[ωB97M-V//ωB97X-D3(BJ)] gaseous TaHCl, name: chlorohydridotantalum (remark: a ground state's spin is unsure): contribution of tantalum 6s atomic orbitals to the molecular orbital holding the excess electron in the relaxed anion = 55 %, contribution of tantalum 5d atomic orbitals to the molecular orbital holding the excess electron in the relaxed anion = 40 %, r.m.s. radius of the attached electron's orbital in the geometry-optimised anion = 2.1 Å
[ωB97M-V//ωB97X-D3(BJ)] gaseous TaOI, name: iodooxotantalum: contribution of tantalum 6s atomic orbitals to the molecular orbital holding the excess electron in the relaxed anion = 64 %, contribution of tantalum 5d atomic orbitals to the molecular orbital holding the excess electron in the relaxed anion = 22 %, excess-electron orbital weight outside the occupied free-atom shells (relaxed anion) = 8 %, r.m.s. radius of the attached electron's orbital in the geometry-optimised anion = 2.1 Å
[ωB97M-V//ωB97X-D3(BJ)] gaseous TaOCl, name: chlorooxotantalum: contribution of tantalum 6s atomic orbitals to the molecular orbital holding the excess electron in the relaxed anion = 67 %, contribution of tantalum 5d atomic orbitals to the molecular orbital holding the excess electron in the relaxed anion = 22 %, excess-electron orbital weight outside the occupied free-atom shells (relaxed anion) = 7 %, r.m.s. radius of the attached electron's orbital in the geometry-optimised anion = 2.0 Å